First-principles data

| Crystal | Space group | Method | Result |
|---|---|---|---|
| Mn$_2$FePb$_3$ | Cmmm, orthorhombic | DFT (PBEsol) | density of states N(E) averaged over approximately E$_F$ ± 0.4 eV 0.688 states/eV per atom; spin polarisation near the Fermi level -11.98 %; largest atomic spin magnetic moment 2.520 μ_B |
| In$_4$HgSeTe$_2$ | P2/m, monoclinic | r2SCAN meta-GGA | density of states N(E) averaged over approximately E$_F$ ± 0.4 eV 0.357 states/eV per atom |